Within DD-PBE0 on HSE06 geometries, a C atom occupying an O lattice site complexed with a Ti atom occupying a Hf lattice site in HfO2 (hafnium(IV) oxide) (Pca2_1) (charge -1, spin 1/2, on the O site with 3 Hf at a mean 2.10 Å, about C1 symmetry, nucleus: O with 3 Hf at 2.08 to 2.18 Å and 1 Ti at 2.38 Å, 2.79 Å from the atom with the most spin) (remark: this charge is never the stable one; the electron may be partly the host's own) is found to have a ¹⁷O A_iso of -19.2 MHz, a ¹⁷O anisotropic hfi parameter (A∥ − a)/2 of -4.44 MHz, a CQ(¹⁷O) of -1.45 MHz and an integrated spin magnetization in the atom's Voronoi volume of 0.033 electrons.
An In atom (neighbours O at 2.16, 2.16, 2.18, 2.19, 2.27 and 2.42 Å; nearest metal In at 3.22 Å; 6.21 Å from the defect) at an O vacancy holding one H (charge 0; as H on metal; the missing O was bonded to 2 In and 1 Ga; nearest metals Ga at 2.1 Å, In at 2.4 Å, In at 2.8 Å, In at 3.2 Å and In at 3.5 Å) in amorphous indium gallium zinc oxide with an atomic ratio of In:Ga:Zn = 10:1:1 was studied in r2SCAN (remark: a learned potential made the glass; it may ionize in a larger cell; this form is never the stable one in HSE06), where its s-projected atomic spin population (PAW sphere) equals 0.004 electrons, its p-projected spin density integrated over the atomic PAW sphere equals 0.002 electrons and its d-orbital spin population in the atom's PAW sphere equals 0.001 electrons.